When a surface W atom (bonded to 10 W, and to N of the adsorbate; 0.1 Å above the adsorbate-free surface's top heavy atom) beside intact adsorbed NMe3 on pristine W(110) (θ = 0.88 nm⁻²) is calculated with r2SCAN on r2SCAN+rVV10 geometries, the W Bader charge (ground state) is 0.21 e and the W Bader charge (core-hole state, incl. hole charge) is -0.36 e.